When the Si3H8* → SiH3SiH2SiH2* + H* elementary reaction on Si-terminated MnP-type RhSi ((011) facet, axes b < a < c) with an F precoverage of 10.1 per nm² (1.58 nm² surface supercell) is calculated with harmonic transition-state theory on RPBE//rev-vdW-DF2 (remark: the layer has a lower arrangement that the search missed; the surface itself rearranges; counts from the reactant's rearranged layer; may include a further rebuilding of the surface; a lower path, on which other bonds change too, may exist; the barrier may be too low, as DFT didn't follow the whole path; any barrier to entering the layer is left out; DFT didn't follow the whole path), the decadic logarithm of the reactive sticking coefficient at 300 °C in the absence of blocking by the layer is -14.1. When dissociation of adsorbed (CH3)2NNH2 into adsorbed N(CH3)2 and NH2 on Mo(110) with 1.7 ethylbenzene (PhEt) molecules per nm² already adsorbed (1.75 nm² cell, PhEt: ethylbenzene) is calculated with harmonic transition-state theory on RPBE//rev-vdW-DF2 (remark: the search may have missed a lower arrangement of the layer; any barrier to entering the layer is left out; may be too fast, as any rise to the separated fragments isn't counted), the decadic logarithm of the reactive sticking coefficient at 300 °C in the absence of blocking by the layer is -9.7.